Simulation summary

compound & space group & functional & average electron effective mass [m₀] \\
\hline
Ca$_{3}$Th$_{2}$HfP$_{6}$ (calcium thorium hafnium phosphide) & C2/m, #12 & r²SCAN & 0.27 \\
CsAuS$_{3}$ (cesium gold sulfide) & C2/c, #15 & r2SCAN+rVV10 & 0.91 \\
Cd$_{2}$HgSe$_{2}$S & Cmc2$_{1}$, #36 & r2SCAN+rVV10 & 0.08 \\
Ca$_{5}$MgBr$_{12}$ (calcium magnesium bromide) & C2/m, #12 & r2SCAN+rVV10 & 1.20 \\
CdBeTe$_{2}$ (cadmium beryllium telluride) & Pmn2$_{1}$, #31 & r2SCAN+rVV10 & 0.38 \\
MgHg2CdSe4 & I-42m & r2SCAN+rVV10 & 0.08 \\
K$_{2}$DyBiSe$_{4}$ (potassium dysprosium bismuth selenide) & P2/m, #10 & r2SCAN+rVV10 & 0.38 \\
KBaYSi2O7 & P21/c & r²SCAN & 0.52 \\
C$_{18}$H$_{16}$BrFO$_{2}$ & P1, #1 & r2SCAN+rVV10 & 7.00 \\
ordered spinel Mn$_{3}$MgLi$_{2}$O$_{8}$ & - & r2SCAN+U & 1.40 \\
olivine-type YNaGeO$_{4}$ & - & r²SCAN & 0.46 \\
Tl$_{3}$NdPm$_{2}$Te$_{6}$ (thallium neodymium promethium telluride) & C2/m, #12 & r2SCAN+rVV10 & 0.57 \\